Simulation summary

r²SCAN + SOC run on TmP5 (space group P21/m), electrons (remark: The undoped crystal's own electrons and holes change the coefficient by 10 μV/K or more up to 10¹⁹ per cm³ at 600 K and up to 10¹⁹ at 900 K, and the second set's often at heavier doping and lower temperature too. Those values hang on the gap, and on giving electrons and holes the same relaxation time. r2SCAN usually makes a gap too narrow. In the DFT code and without spin-orbit coupling, HSE06 gives these bands a gap of 0.69 eV) finished: thermopower at 300 K for a doping level of 1e+18 cm⁻³ = -436 μV/K, thermopower at 300 K for a doping level of 1e+19 cm⁻³ = -242 μV/K, thermopower at 300 K for a doping level of 1e+20 cm⁻³ = -77 μV/K
r²SCAN + SOC run on SrCa5O6 (space group C2/m), electrons finished: thermopower at 300 K for a doping level of 1e+18 cm⁻³ = -528 μV/K, thermopower at 300 K for a doping level of 1e+19 cm⁻³ = -331 μV/K, thermopower at 300 K for a doping level of 1e+20 cm⁻³ = -150 μV/K, thermopower at 300 K for a doping level of 1e+21 cm⁻³ = -41 μV/K
HSE06 + SOC run on Ba2 Se1 Te1 (space group Pmmn, orthorhombic), negative charge carriers (e⁻) finished: thermopower at 300 K for a doping level of 1e+18 cm⁻³ = -486 μV/K, thermopower at 300 K for a doping level of 1e+19 cm⁻³ = -292 μV/K, thermopower at 300 K for a doping level of 1e+20 cm⁻³ = -120 μV/K, thermopower at 300 K for a doping level of 1e+21 cm⁻³ = -30 μV/K
HSE06 + SOC run on lanthanum aluminate (LaAlO3) (space group I4/mcm, tetragonal), holes finished: thermopower at 300 K for a doping level of 1e+18 cm⁻³ = 712 μV/K, thermopower at 300 K for a doping level of 1e+19 cm⁻³ = 514 μV/K, thermopower at 300 K for a doping level of 1e+20 cm⁻³ = 325 μV/K, thermopower at 300 K for a doping level of 1e+21 cm⁻³ = 160 μV/K
r²SCAN + SOC run on orthorhombic perovskite strontium hafnate (space group Pnma, orthorhombic), holes finished: thermopower at 300 K for a doping level of 1e+18 cm⁻³ = 757 μV/K, thermopower at 300 K for a doping level of 1e+19 cm⁻³ = 559 μV/K, thermopower at 300 K for a doping level of 1e+20 cm⁻³ = 369 μV/K, thermopower at 300 K for a doping level of 1e+21 cm⁻³ = 198 μV/K
HSE06 + SOC run on barium molybdate (BaMoO4) (space group P2_1/m, monoclinic), negative charge carriers (e⁻) (remark: The electrons are so heavy that they may hop rather than move in bands, which the calculation assumes) finished: thermopower at 300 K for a doping level of 1e+18 cm⁻³ = -789 μV/K, thermopower at 300 K for a doping level of 1e+19 cm⁻³ = -591 μV/K, thermopower at 300 K for a doping level of 1e+20 cm⁻³ = -393 μV/K, thermopower at 300 K for a doping level of 1e+21 cm⁻³ = -198 μV/K
r²SCAN + SOC run on Cu1 S1 Sc1 Sr1 Te2 (space group Cmcm, orthorhombic), negative charge carriers (e⁻) (remark: The undoped crystal's own electrons and holes change the coefficient by 10 μV/K or more up to 10¹⁸ per cm³ at 600 K and up to 10¹⁹ at 900 K, and the second set's often at heavier doping and lower temperature too. Those values hang on the gap, and on giving electrons and holes the same relaxation time. r2SCAN usually makes a gap too narrow. HSE06 gives these bands a gap of 0.90 eV) finished: thermopower at 300 K for a doping level of 1e+18 cm⁻³ = -416 μV/K, thermopower at 300 K for a doping level of 1e+19 cm⁻³ = -225 μV/K, thermopower at 300 K for a doping level of 1e+20 cm⁻³ = -79 μV/K, thermopower at 300 K for a doping level of 1e+21 cm⁻³ = -30 μV/K
r²SCAN + SOC run on Ba4 Br6 O1 (space group P6_3mc, hexagonal), holes (remark: The holes are so heavy that they may hop rather than move in bands, which the calculation assumes) finished: thermopower at 300 K for a doping level of 1e+18 cm⁻³ = 732 μV/K, thermopower at 300 K for a doping level of 1e+19 cm⁻³ = 534 μV/K, thermopower at 300 K for a doping level of 1e+20 cm⁻³ = 337 μV/K, thermopower at 300 K for a doping level of 1e+21 cm⁻³ = 148 μV/K
r²SCAN + SOC run on B2 cesium auride, negative charge carriers (e⁻) finished: thermopower at 300 K for a doping level of 1e+18 cm⁻³ = -433 μV/K, thermopower at 300 K for a doping level of 1e+19 cm⁻³ = -240 μV/K, thermopower at 300 K for a doping level of 1e+20 cm⁻³ = -85 μV/K, thermopower at 300 K for a doping level of 1e+21 cm⁻³ = -25 μV/K
r²SCAN + SOC run on Ruddlesden-Popper Sr2ZrO4 (space group I4/mmm, tetragonal), negative charge carriers (e⁻) finished: thermopower at 300 K for a doping level of 1e+18 cm⁻³ = -521 μV/K, thermopower at 300 K for a doping level of 1e+19 cm⁻³ = -324 μV/K, thermopower at 300 K for a doping level of 1e+20 cm⁻³ = -134 μV/K, thermopower at 300 K for a doping level of 1e+21 cm⁻³ = -18 μV/K
HSE06 + SOC run on La2Bi4O9 (lanthanum bismuth oxide) (space group C2, monoclinic), holes finished: thermopower at 300 K for a doping level of 1e+18 cm⁻³ = 637 μV/K, thermopower at 300 K for a doping level of 1e+19 cm⁻³ = 439 μV/K, thermopower at 300 K for a doping level of 1e+20 cm⁻³ = 241 μV/K, thermopower at 300 K for a doping level of 1e+21 cm⁻³ = 60 μV/K
r²SCAN + SOC run on Ba1 O10 Si3 Y2 (space group P2_1/m, monoclinic), negative charge carriers (e⁻) finished: thermopower at 300 K for a doping level of 1e+18 cm⁻³ = -398 μV/K, thermopower at 300 K for a doping level of 1e+19 cm⁻³ = -208 μV/K, thermopower at 300 K for a doping level of 1e+20 cm⁻³ = -69 μV/K
HSE06 + SOC run on Ba3 O1 Si1 (space group Imma, orthorhombic), negative charge carriers (e⁻) finished: thermopower at 300 K for a doping level of 1e+18 cm⁻³ = -351 μV/K, thermopower at 300 K for a doping level of 1e+19 cm⁻³ = -187 μV/K, thermopower at 300 K for a doping level of 1e+20 cm⁻³ = -87 μV/K, thermopower at 300 K for a doping level of 1e+21 cm⁻³ = -29 μV/K
HSE06 + SOC run on InGa4Sb5 (indium gallium antimonide) (space group R3m, rhombohedral), holes finished: thermopower at 300 K for a doping level of 1e+18 cm⁻³ = 324 μV/K, thermopower at 300 K for a doping level of 1e+19 cm⁻³ = 155 μV/K, thermopower at 300 K for a doping level of 1e+20 cm⁻³ = 51 μV/K
r²SCAN + SOC run on vacancy-ordered double perovskite Cs2TeCl6 (space group Fm-3m), electrons finished: thermopower at 300 K for a doping level of 1e+18 cm⁻³ = -592 μV/K, thermopower at 300 K for a doping level of 1e+19 cm⁻³ = -395 μV/K, thermopower at 300 K for a doping level of 1e+20 cm⁻³ = -208 μV/K, thermopower at 300 K for a doping level of 1e+21 cm⁻³ = -68 μV/K
r²SCAN + SOC run on PbZrS3 (lead zirconium sulfide) (space group Pnma, orthorhombic), holes finished: thermopower at 300 K for a doping level of 1e+18 cm⁻³ = 566 μV/K, thermopower at 300 K for a doping level of 1e+19 cm⁻³ = 369 μV/K, thermopower at 300 K for a doping level of 1e+20 cm⁻³ = 187 μV/K, thermopower at 300 K for a doping level of 1e+21 cm⁻³ = 46 μV/K
HSE06 + SOC run on intermetallic SrCdBi2 (space group I4/mmm, tetragonal), holes finished: thermopower at 300 K for a doping level of 1e+18 cm⁻³ = -107 μV/K, thermopower at 300 K for a doping level of 1e+19 cm⁻³ = -106 μV/K, thermopower at 300 K for a doping level of 1e+20 cm⁻³ = -79 μV/K, thermopower at 300 K for a doping level of 1e+21 cm⁻³ = 42 μV/K
r²SCAN + SOC run on HgZnSe2 (space group Pmn21), holes (remark: The undoped crystal's own electrons and holes change the coefficient by 10 μV/K or more up to 10¹⁹ per cm³ at 600 K and up to 10¹⁹ at 900 K, and the second set's often at heavier doping and lower temperature too. Those values, of which some even have their sign reversed, hang on the gap, and on giving electrons and holes the same relaxation time. r2SCAN usually makes a gap too narrow. HSE06 gives these bands a gap of 0.82 eV) finished: thermopower at 300 K for a doping level of 1e+18 cm⁻³ = 460 μV/K, thermopower at 300 K for a doping level of 1e+19 cm⁻³ = 272 μV/K, thermopower at 300 K for a doping level of 1e+20 cm⁻³ = 123 μV/K, thermopower at 300 K for a doping level of 1e+21 cm⁻³ = 35 μV/K
r²SCAN + SOC run on B1 Li2 Na1 O8 P2 (space group P-1, triclinic), holes finished: thermopower at 300 K for a doping level of 1e+18 cm⁻³ = 678 μV/K, thermopower at 300 K for a doping level of 1e+19 cm⁻³ = 480 μV/K, thermopower at 300 K for a doping level of 1e+20 cm⁻³ = 284 μV/K, thermopower at 300 K for a doping level of 1e+21 cm⁻³ = 112 μV/K
r²SCAN + SOC run on Ag2 Ba1 Ge1 S3 Se1 (space group P1, triclinic), holes (remark: The undoped crystal's own electrons and holes change the coefficient by 10 μV/K or more up to 10¹⁸ per cm³ at 900 K, and the second set's often at heavier doping and lower temperature too. Those values hang on the gap, and on giving electrons and holes the same relaxation time. r2SCAN usually makes a gap too narrow. HSE06 gives these bands a gap of 1.46 eV) finished: thermopower at 300 K for a doping level of 1e+18 cm⁻³ = 396 μV/K, thermopower at 300 K for a doping level of 1e+19 cm⁻³ = 206 μV/K, thermopower at 300 K for a doping level of 1e+20 cm⁻³ = 66 μV/K
r²SCAN + SOC run on Ni3Ti-type TiPt3, negative charge carriers (e⁻) (remark: The undoped crystal's own electrons and holes change the coefficient by 10 μV/K or more up to 10²¹ per cm³ at 300 K, up to 10²¹ at 600 K and up to 10²¹ at 900 K, and the second set's often at heavier doping and lower temperature too. Those values, of which some even have their sign reversed, hang on the overlap, and on giving electrons and holes the same relaxation time. HSE06 gives these bands no gap) finished: thermopower at 300 K for a doping level of 1e+18 cm⁻³ = -8 μV/K, thermopower at 300 K for a doping level of 1e+19 cm⁻³ = -8 μV/K, thermopower at 300 K for a doping level of 1e+20 cm⁻³ = -13 μV/K, thermopower at 300 K for a doping level of 1e+21 cm⁻³ = -33 μV/K
r²SCAN + SOC run on SrYScTe4 (strontium yttrium scandium telluride) (space group P2/m, monoclinic), holes (remark: The undoped crystal's own electrons and holes change the coefficient by 10 μV/K or more up to 10¹⁸ per cm³ at 600 K and up to 10¹⁹ at 900 K, and the second set's often at heavier doping and lower temperature too. Those values hang on the gap, and on giving electrons and holes the same relaxation time. r2SCAN usually makes a gap too narrow. HSE06 gives these bands a gap of 0.73 eV) finished: thermopower at 300 K for a doping level of 1e+18 cm⁻³ = 355 μV/K, thermopower at 300 K for a doping level of 1e+19 cm⁻³ = 173 μV/K, thermopower at 300 K for a doping level of 1e+20 cm⁻³ = 61 μV/K, thermopower at 300 K for a doping level of 1e+21 cm⁻³ = 21 μV/K
r²SCAN + SOC run on NaNbO2 (space group P63/mmc), electrons finished: thermopower at 300 K for a doping level of 1e+18 cm⁻³ = -673 μV/K, thermopower at 300 K for a doping level of 1e+19 cm⁻³ = -475 μV/K, thermopower at 300 K for a doping level of 1e+20 cm⁻³ = -279 μV/K, thermopower at 300 K for a doping level of 1e+21 cm⁻³ = -108 μV/K
r²SCAN + SOC run on rock-salt KBr (space group Fm-3m), electrons finished: thermopower at 300 K for a doping level of 1e+18 cm⁻³ = -371 μV/K, thermopower at 300 K for a doping level of 1e+19 cm⁻³ = -183 μV/K, thermopower at 300 K for a doping level of 1e+20 cm⁻³ = -54 μV/K